| crystal | symmetry | functional | remark | result |
|---|---|---|---|---|
| MgCrRh14 | P4/mmm, no. 123 | r²SCAN | - | Cr 3d projected DOS at the Fermi level (states/eV per Cr atom) 0.84; Rh 4d projected DOS at the Fermi level (states/eV per Rh atom) 1.05 |
| SrNi2S4 | P21/m, no. 11 | r²SCAN | - | effective mass of electrons 0.99 m0 |
| Sc2Mn4Cu3C3 | C2/c, no. 15 | r²SCAN | - | average QTAIM atomic volume of Sc 10.2 Å^3; average QTAIM atomic volume of Mn 10.2 Å^3; average QTAIM atomic volume of Cu 15.9 Å^3; average QTAIM atomic volume of C 10.6 Å^3 |
| YNiSi2 | Cmcm | r²SCAN | - | bulk elastic modulus 131 GPa |
| YNi9Si3 | C2/m, no. 12 | r²SCAN | - | bulk elastic modulus 196 GPa |
| Ca8AuGa2 | C2/m, no. 12 | r²SCAN | - | Ca–Ga nearest-neighbor distance 3.04 Å; Ca–Au nearest-neighbor distance 3.14 Å |
| LiAgZrF6 | P-31c, no. 163 | HSE06 | - | calculated band gap 5.45 eV |
| PmHoO2Te | P21/m, no. 11 | r2SCAN shifted to the HSE06 gap | 4f levels left out | calculated E_onset − Eg 0.75 eV; photon energy hν at the 10 per micron onset of direct absorption 3.84 eV; direct contribution to the absorption coefficient at 589 nm 0.00 per μm; ideal solar conversion efficiency of a 0.5 micron thick PV cell without phonon-assisted absorption 1.8 % |
| NaB3H8 | Pmmn | r2SCAN+rVV10 | - | E_form -0.21 eV/atom |
| Hg4CdS5 | P3m1 | HSE06+SOC | - | effective mass of electrons 0.09 m0 |
| CsAuI4 | C2/c | r2SCAN+rVV10 | - | formation energy relative to the convex hull 18 meV per atom; cohesive energy 2.40 eV/atom; density 5.42 g/cm3; E_form (SOC) -0.657 eV/atom |
| K2AcIO6 | Fm-3m | r²SCAN | - | average QTAIM atomic volume of K 19.0 Å^3; average QTAIM atomic volume of Ac 21.2 Å^3; average QTAIM atomic volume of I 8.3 Å^3; average QTAIM atomic volume of O 15.6 Å^3 |